Simulation summary

Fe2CoMn2Ni (P4mm) was studied in MS1 (remark: doubtful: it includes the strain energy of another functional's geometry), where its ΔH<sub>f</sub> equals 0.09 eV per atom. Cu<sub>3</sub>O<sub>2</sub>Tl (P2) was studied in r2SCAN+rVV10, where its ΔH<sub>f</sub> equals -0.50 eV per atom. Within r2SCAN+rVV10, CrMn2Ni (Fm-3m) (remark: doubtful: it includes the strain energy of another functional's geometry) is found to have a ΔH<sub>f</sub> of 0.23 eV per atom. CuLiSe (P-6m2) was studied in HSE06, where its ΔH<sub>f</sub> equals -0.71 eV per atom. Within r2SCAN, CN<sub>2</sub>Nb<sub>3</sub> (P-62m) is found to have a ΔH<sub>f</sub> of -1.01 eV per atom. O<sub>5</sub>VW (Amm2) was studied in r2SCAN, where its ΔH<sub>f</sub> equals -2.34 eV per atom. BiI<sub>6</sub>InK<sub>2</sub> (R3) was studied in PET-OMat-S (machine-learned potential), where its ΔH<sub>f</sub> equals -1.01 eV per atom. Pd5Ag (P4/mmm) was studied in HSE06, where its ΔH<sub>f</sub> equals -0.03 eV per atom. BiMg<sub>2</sub>P<sub>3</sub>Si<sub>2</sub> (C2) was studied in MS1, where its ΔH<sub>f</sub> equals -0.28 eV per atom. MgSiN2 (R3m) was studied in r2SCAN, where its ΔH<sub>f</sub> equals -0.99 eV per atom. Within vdW-DF-cx, AlInMgO<sub>4</sub> (R3m) (remark: doubtful: it includes the strain energy of another functional's geometry) is found to have a ΔH<sub>f</sub> of -2.57 eV per atom. Within LDA, HfO<sub>6</sub>VW (P312) (remark: not the ground state) is found to have a ΔH<sub>f</sub> of -2.89 eV per atom. CuMoTiZr (F-43m) was studied in PET-MAD-S 1.6 (machine-learned potential), where its ΔH<sub>f</sub> equals -0.10 eV per atom. Within HSE06, Co<sub>2</sub>GaY<sub>3</sub> (P4/mmm) is found to have a ΔH<sub>f</sub> of -0.50 eV per atom. Within PBEsol, Mg2TeSe (P4/nmm) (2 + 2 superlattice) is found to have a ΔH<sub>f</sub> of -1.01 eV per atom. GeRhZr<sub>4</sub> (I422) was studied in LDA, where its ΔH<sub>f</sub> equals -0.68 eV per atom.